Within PBEsol on HSE06 geometries, the Be_C defect in 4H-silicon carbide (4H polytype, charge -1, spin 1/2, on the quasi-cubic site of C, about Cs symmetry, nucleus: Si with 4 C at 1.86 to 1.90 Å, 4.81 Å from the atom with the most spin, mean of 2 alike) (remark: the isotropic part lacks core polarization) is found to have a ²⁹Si a_iso of -8.52 MHz and a silicon-29 dipolar hyperfine coupling constant (A∥ − A_iso)/2 of -1.09 MHz.

Interstitial vanadium adjacent to Au on a lattice site in diamond cubic silicon (charge 0, spin 1, about C3v symmetry, nucleus: Si with 3 Si at 2.32 to 2.33 Å and 1 Au at 2.34 Å, 4.92 Å from the atom with the most spin) was studied in DD-PBE0 on HSE06 geometries (remark: the isotropic part lacks core polarization), where its ²⁹Si a_iso equals 9.86 MHz and its silicon-29 dipolar hyperfine coupling constant (A∥ − A_iso)/2 equals 5.04 MHz.